| Compound | Symmetry | Theory | Result |
|---|---|---|---|
| Co(PO4)(OH) | P-1 | r2SCAN+U shifted to the HSE06 gap | 589 nm refractive index for polarization 34° off the c-axis 2.71; principal refractive index at 589 nm (49° from b) 2.82; principal refractive index at 589 nm (42° from b) 3.44 |
| beta-LaS₂ | - | r2SCAN shifted to the HSE06 gap | refractive index na at 589 nm 3.13; nb(589 nm) 2.75; index of refraction for c-polarized light (589 nm) 2.91 |
| Ca2HfSnO6 | P21/c | r2SCAN shifted to the HSE06 gap | refractive index at 589 nm approximately along c* 1.94; nb(589 nm) 1.96; principal refractive index at 589 nm (10° from a) 1.96 |
| HgGaAlSe2S2 | C2 | r2SCAN+rVV10 shifted to the HSE06 gap | nb(589 nm) 2.66; refractive index na at 589 nm 2.66; refractive index along c* at a wavelength of 589 nm 2.81 |
| KBiHgBr₆ | P312 | r2SCAN shifted to the HSE06 gap + SOC | real part of the refractive index at 589 nm with the electric field perpendicular to c 2.19; index of refraction for c-polarized light (589 nm) 2.14 |
| palmierite-type Pb₃V₂O₈ | - | r2SCAN shifted to the HSE06 gap | real part of the refractive index at 589 nm with the electric field perpendicular to c 2.39; index of refraction for c-polarized light (589 nm) 2.42 |
| CaLaO(BO₃) | Pnma | r2SCAN shifted to the HSE06 gap | refractive index na at 589 nm 1.79; nb(589 nm) 1.77; index of refraction for c-polarized light (589 nm) 1.79 |
| AcSeS | P21/c | r2SCAN+rVV10 shifted to the HSE06 gap | refractive index na at 589 nm 2.68; nb(589 nm) 4.50; index of refraction for c-polarized light (589 nm) 5.77 |
| Ca₃Mg₂V₃O₁₂ | I4₁/acd | r2SCAN+U shifted to the HSE06 gap | real part of the refractive index at 589 nm with the electric field perpendicular to c 2.04; index of refraction for c-polarized light (589 nm) 2.11 |
| WMo₂Se₆ | P-6m2 | r2SCAN+rVV10 shifted to the HSE06 gap | real part of the refractive index at 589 nm with the electric field perpendicular to c 4.63; index of refraction for c-polarized light (589 nm) 3.25 |
| AgPdF4 | C2/c | r2SCAN shifted to the HSE06 gap | principal refractive index at 589 nm (12° from b) 2.53; principal refractive index at 589 nm (33° from a) 2.89; 589 nm refractive index for polarization 9° off the c-axis 3.18 |
| NaCa₄(BO₃)₃ | Ama2 | r2SCAN shifted to the HSE06 gap | refractive index na at 589 nm 1.70; nb(589 nm) 1.70; index of refraction for c-polarized light (589 nm) 1.74 |